| Formula | Space group | System | Method | Remark | Result |
|---|---|---|---|---|---|
| K2SeBr6 | Fm-3m | - | GLLB-SC | doubtful | harmonic average of the effective mass of holes over crystal directions 1.875 m_e |
| triclinic CuSc₂Al₃O₈ | P1 | - | DFT-PBE | doubtful | harmonic average of the effective mass of holes over crystal directions 6.295 m_e |
| AlNbO4 | P-4m2 | - | mBJ | doubtful | harmonic average of the effective mass of holes over crystal directions 1.214 m_e |
| monoclinic InSc₅GaN₇ | Cm | - | mBJ | - | harmonic average of the effective mass of holes over crystal directions 0.897 m_e |
| 2H-AlN | - | uniaxially strained by -1.6% along [112̄0] | PBE+D3(BJ) | - | harmonic average of the effective mass of holes over crystal directions 0.631 m_e; strain-induced change in total energy 2.646 meV atom⁻¹; uniaxial tensile stress (negative in compression) -5.144 GPa |
| trigonal SnMgSeTe | P3m1 | with the lattice vectors of PbMgSeTe | GLLB-SC | - | harmonic average of the effective mass of holes over crystal directions 0.494 m_e |
| tetragonal ordered PbHf₀.₅Zr₀.₅O₃ | P4/mmm | - | DFT (r2SCAN) | doubtful | harmonic average of the effective mass of holes over crystal directions 0.483 m_e |
| tetragonal ordered In₀.₂₅Ga₀.₂₅Al₀.₅P | P4̄m2 | - | DFT (r2SCAN) | - | harmonic average of the effective mass of holes over crystal directions 0.293 m_e |